DFT results

* bare TiN(100), one impact of a neutral 25 eV Cl atom, incident along the normal, on a line that passes 1.08 Å from N at the top and 1.12 Å from Ti 0.2 Å below the top, slab at 0 K, depths below the host's highest atom, negative above it: r2SCAN molecular dynamics (remark: one trajectory, not a mean) projectile depth d(t = 0.7 fs) -3.21 Å, projectile depth d(t = 5.8 fs) -2.58 Å, projectile depth d(t = 10.9 fs) -1.95 Å, projectile depth d(t = 16.3 fs) -1.33 Å, projectile depth d(t = 21 fs) -0.89 Å, projectile depth d(t = 24.9 fs) -0.66 Å
* clean (100)-oriented tungsten surface, one impact of a neutral 25 eV He atom, incidence along the surface normal, impact parameter 1.45 Å with respect to first-layer W and 1.35 Å with respect to W at 1.5 Å depth, surface temperature 0 K, depth counted downward from the top host atom: r2SCAN molecular dynamics (remark: one trajectory, not a mean) projectile depth d(t = 12.1 fs) 0.71 Å, projectile depth d(t = 14.4 fs) 1.33 Å, projectile depth d(t = 25.6 fs) 4.12 Å, projectile depth d(t = 56.6 fs) 4.40 Å, projectile depth d(t = 134.8 fs) 5.22 Å, projectile depth d(t = 258.9 fs) 5.07 Å